## MgO, O-site vacancy, charge +1, spin 1/2, about Oh symmetry, nucleus: Mg with 6 O at 2.09 to 2.14 Å, 2.91 Å from the atom with the most spin, mean of 24 alike
DFT-HSE06 results
remark: the isotropic part lacks core polarization
magnesium-25 hyperfine interaction along the principal axis of weakest coupling: -0.35 MHz
²⁵Mg A-tensor eigenvalue ranked second by absolute value: -0.37 MHz
largest-magnitude ²⁵Mg A-tensor eigenvalue: -0.51 MHz

## β-N₄Si₃, interstitial Au, charge 0, spin 1/2, about C3h symmetry, nucleus: Si with 4 N at 1.73 to 1.77 Å, 2.7 Å from the atom with the most spin, mean of 3 alike
DFT-HSE06 results
remark: the isotropic part lacks core polarization
²⁹Si a_iso: 3.40 MHz
²⁹Si anisotropic hyperfine parameter b (with A∥ = a + 2b): -0.64 MHz

## gas-phase dissociative electron attachment e⁻ + LaMe2(OH) → LaMe(OH) + CH3⁻
PBE0-D3(BJ)//ωB97X-D3(BJ) results
remark: not checked against measurements
thermodynamic energy threshold E_thr at 0 K: 2.59 eV

## CH₂NC(ads) → CHNC(ads) + H(ads) on Ni-terminated δ-Ni₂Si(100) (axes b < a < c)
rev-vdW-DF2 results
C-H bond length in the transition state (breaking bond): 1.78 Å
magnitude of the TS imaginary frequency with the slab atoms held fixed: 607 cm⁻¹
net atomic Bader charges summed over the adsorbate in the transition state: -0.66 e
zero-point energy correction to the forward activation energy: -0.15 eV